tetragonal Ni2MgSi2(100) surface (space group I4/mmm), 7.6 Å thin film | HSE12s | vacuum work function: 4.6 eV
Ti2SnN (space group R3m), (11-20) surface, 4.6 Å film | PBEsol | vacuum work function: 3.4 eV
orthorhombic LaBa3O4(010) surface (space group Pmn21), 7.6 Å thin film | HSE06 | vacuum work function: 2.7 eV
PtSnSe4, Sn-site Al (AlSn) in a sheet, 25% Al doping | WC | vacuum work function: 5.7 eV
Mg2ZrRh (space group I4/mmm), (100) surface, 6.4 Å film | r²SCAN | vacuum work function: 3.7 eV
hexagonal Sc2AsTe(11-20) surface (space group P63/mmc), 3.9 Å thin film | PBEsol | vacuum work function: 4.2 eV
RuIr4 (space group I4/m), (110) surface, 17.1 Å film | optB88-vdW | vacuum work function: 5.2 eV
ZnRuLa, (10-10) surface slab, slab thickness of about 12 Å, indexed in the ordered cell, La atoms nearest the surface replaced with Nd | r²SCAN | vacuum work function: 2.9 eV
tetragonal MoTa7(100) surface (space group I4/mmm), 11.5 Å thin film | LDA | vacuum work function: 4.6 eV
monoclinic InZr2(100) surface (space group C2/m), 11.5 Å thin film | PBEsol | vacuum work function: 4.5 eV
rhombohedral ZnPd2CoSc4(10-10) surface (space group R-3m), 4.0 Å thin film | PBEsol | vacuum work function: 3.2 eV
La2PtAl (space group R3m), (11-20) surface, 13.6 Å film | r²SCAN | vacuum work function: 3.2 eV